| Formula | Symmetry | System | Method | Result |
|---|---|---|---|---|
| CdI2-type TiCl2 | - | start: r²SCAN | spin-polarised G0W0@r2SCAN (with PBE+U's spin-orbit coupling added) | fundamental gap from one-shot GW on top of r2SCAN with SOC included 1.98 eV; exchange splitting of the conduction band edge from G0W0 on top of r2SCAN including spin-orbit coupling 0.00 eV; onset of unoccupied d states measured from the conduction band bottom (G0W0+SOC, r2SCAN starting point) 0.00 eV |
| Cs2PtO2 | No. 139 | - | r2SCAN+rVV10 | formation enthalpy -1.20 eV per atom |
| LaPdIn | No. 189 | - | GGA-PBE | average volume per atom 24.6 Å^3/atom |
| BaBPO5 | P3121 | - | r²SCAN | theoretical density 4.18 g/cm3; E_compound − E_competing phases -24 meV/atom; cohesive energy 6.13 eV per atom |
| UAuAl | No. 62 | - | r²SCAN | largest atomic magnetic moment 2.59 Bohr magnetons; net magnetization 0.00 T; absolute value of the spin polarization at EF 0.0 %; magnetic energy difference ΔE = E_other − EFM (lowest-energy other order) -12 meV per magnetic atom |
| AgCr2Te3I | No. 46 | - | r²SCAN | theoretical density 6.07 g/cm3; cohesive energy 2.97 eV per atom |
| Cs3AgSe2 | No. 72 | - | r²SCAN | theoretical density 4.01 g/cm3; cohesive energy 2.67 eV per atom |
| PdCuZn2 | No. 225 | - | r²SCAN | formation enthalpy -0.33 eV per atom |
| MnSiB | No. 63 | - | r²SCAN | magnetization M 0.00 μB/atom |
| K4CdAs2 | No. 166 | - | r2SCAN+rVV10 | magnetization M 0.00 μB/atom |
| CoSnAs2O6 | No. 122 | - | r2SCAN+U | largest atomic magnetic moment 2.55 Bohr magnetons; net magnetization 0.00 T; magnetic energy difference ΔE = E_other − EFM (lowest-energy other order) -5 meV per magnetic atom |
| CrTiO3 | No. 155 | - | r2SCAN+rVV10 | largest atomic magnetic moment 2.24 Bohr magnetons; net magnetization 0.47 T; absolute value of the spin polarization at EF 100 % |